Calculated properties

According to r2SCAN+rVV10, the etch step (*N)SiF3 + HF(g) → *NH + SiF4(g) (HF breaking the last Si-N back bond; once the site has reacted with 2 HF) on non-crystalline Si3N4 with surface concentrations [NH2] = 4.3 nm⁻² and [NH] = 4.3 nm⁻² (at the Si atom initially coordinated to three F at 1.57, 1.58 and 1.59 Å and one N at 1.68 Å, breaking the 1.68 Å bond, 1.16 nm² supercell) (remark: its edge-sharing tetrahedra may be unusually reactive; one patch of a glass that a learned potential made; one site of one small amorphous model; the reference surface relaxed to a lower form; the surface is metastable, as it has a lower form) has a length of the newly formed N–H bond in the product of 1.03 Å.